DFT results

1. ScNbSi2 (space group Pmn21): PET-MAD-S 1.6 (machine-learned potential) atomic volume 16.4 Å³/atom
2. MnPtAgSn (space group F-43m), fixed MnPtAgGe cell: r2SCAN+rVV10 net spin moment 1.03 μB/atom